Computed values

a-SiO2 (4.1 OH/nm²), bis(ethylcyclopentadienyl)ruthenium adsorbed on a full inhibitor layer of (tert-butyl)(dimethylamino)dimethylsilane (bound by SiMe2(tBu)(NMe2) + H* → SiC6H15* + C2H7N; 2.1 per nm²), less one molecule per cell,, 1.45 nm² surface unit cell / HSE06-D3(BJ)//r²SCAN+rVV10 (remark: not checked against measurements; one patch of a glass that a learned potential made; the slab has a lower form) / E_ads of the molecule (negative = bound) -0.98 eV